{"compound": "rhombohedral CsRhS2", "space_group": "R-3m, rhombohedral", "method": "r2SCAN", "lowest optical phonon at the zone centre (negative if imaginary) [cm⁻¹]": 66.44, "mean lattice thermal conductivity at 300 K [W/(m K)]": 7.481, "lattice thermal conductivity across the c axis at 300 K [W/(m K)]": 9.885, "lattice thermal conductivity along the c axis at 300 K [W/(m K)]": 2.672, "mean lattice thermal conductivity at 300 K with a single isotope of each element [W/(m K)]": 7.517}
{"compound": "tetragonal ScBi2O4Br", "space_group": "P4/mmm, tetragonal", "method": "HSE06", "calculated smallest direct gap [eV]": 2.930}
{"compound": "rhombohedral Y6MoO12", "space_group": "R-3, rhombohedral", "system": "[11-20] axis strained by +3%, remaining dimensions unchanged", "method": "LDA", "calculated band gap [eV]": 2.3}
{"compound": "GePb2C2Sn", "space_group": "I-4m2", "method": "PBEsol", "density [g/cm³]": 8.054, "mean distance to the nearest neighbour [Å]": 2.348, "lattice constant a [Å]": 3.628, "lattice constant c [Å]": 19.73, "mean distance from the Pb site to its 2 nearest neighbours [Å]": 2.293}
{"compound": "rhombohedral Ti2InN", "space_group": "R-3m, rhombohedral", "method": "MACE-MPA-0 (machine-learned potential)", "volume [Å³ per atom]": 15}
{"compound": "monoclinic InGa3PSb3", "space_group": "Cm, monoclinic", "method": "r2SCAN", "density of states within about 0.2 eV of the Fermi level [states/eV per atom]": 0.388}
{"compound": "orthorhombic GaAlNP", "space_group": "Pmc21, orthorhombic", "method": "LDA", "remark": "doubtful: it includes the strain energy of another functional's geometry", "formation energy [eV per atom]": -0.7}
{"compound": "Zr3Co4Ge4", "space_group": "Immm", "system": "-2.4% biaxial strain in the (001) plane, other dimensions held", "method": "PET-OMat-S (machine-learned potential)", "lowest optical phonon at the zone centre (negative if imaginary) [cm⁻¹]": 92.80}